Calculations on SnSb (space group I$\bar{4}$m2, no. 119) with optB88-vdW yield a formation energy of 0.03 eV per atom.
With PBE+D3(BJ), we obtain for a 2D form of ordered InSe$_{0.5}$S$_{0.5}$ (space group R3m, no. 160) (layer number N = 1) a formation energy of -0.46 eV per atom.
With PET-OMAD-S (machine-learned potential), we obtain for Y3In2Al3N8 (space group Cm) a formation energy of -0.99 eV per atom.
With PET-MAD-S 1.6+D3(BJ) (machine-learned potential), we obtain for Y2Sc2InN5 (space group C2/m) a formation energy of -1.73 eV per atom.
With SevenNet-l3i5 (machine-learned potential), we obtain for ScInN2 (space group C2/m) a formation energy of -0.81 eV per atom.
With PBEsol, we obtain for La$_{7}$Sc (space group P$\bar{6}$m2, no. 187) a formation energy of 0.05 eV per atom.
Measurements on As2Se3 (phase not stated) find a formation enthalpy of -102.51 kJ/mol, or -0.21249 eV/atom (single crystal, 298.15 K). Calculations on As$_{2}$Se$_{3}$ (space group C2/m, no. 12) with r²SCAN+D3(BJ) yield a formation energy of -0.12 eV per atom.
With PBE, we obtain for InGaAl2O6 (space group Cm) a formation energy of -2.32 eV per atom.